Simulation summary

With DD-RSH-CAM, as a correction to r²SCAN, we obtain for the (110) surface of MgAl2GeN4 in I-42m (remark: from the mean of two faces 0.8 eV apart) an electron affinity χ calculated with DD-RSH-CAM of 1.66 eV and a DD-RSH-CAM ionization energy (IE) of the lowest-energy facet of 7.16 eV.